Computed values

Within HSE, Mg2Sc3AlO8 (R-3m) is found to have a calculated direct gap Eg,dir of 6.112 eV.

Rb2PbF2Cl2 (I4/mmm) was studied in WC, where its calculated direct gap Eg,dir equals 3.365 eV.

Within GW (G₀W₀@HSE06), Ba2MgSe2Cl2 (I4/mmm) is found to have a calculated direct gap Eg,dir of 4.179 eV.

Sc2InN3 (I4/mmm) (+2.25% biaxial strain in the (001) plane) was studied in GW (G₀W₀@HSE06), where its calculated direct gap Eg,dir equals 1.725 eV.

Within r²SCAN, B3N2P (Imm2) (ε_biax = +3.6% in the (100) plane) is found to have a calculated direct gap Eg,dir of 0.723 eV.

BaCaCdAs2 (Cmc2_1) (lattice parameters set to BaCaCdSb2 values) was studied in GLLB-SC, where its calculated direct gap Eg,dir equals 0.944 eV.

Within r²SCAN, B4PAs2Sb (R3m) is found to have a calculated direct gap Eg,dir of 1.869 eV.

Ba2ZrPtO6 (Fm-3m) was studied in M05, where its calculated direct gap Eg,dir equals 4.715 eV.

Within HSE, Sn2PbSiO8 (Imm2) is found to have a calculated direct gap Eg,dir of 2.205 eV and a hole effective mass mh* harmonically averaged over directions of 1.493 m0.

Within r2SCAN+D4, SeO2 (Pmc21) (+3% uniaxial strain along [010]) is found to have a calculated direct gap Eg,dir of 4.494 eV.

PbO2 (I4/m) (-4.5% uniaxial strain along [110]) was studied in DSH+SOC, where its calculated direct gap Eg,dir equals 2.469 eV.

NaRhSe2 (R-3m) was studied in HSE, where its calculated direct gap Eg,dir equals 1.834 eV.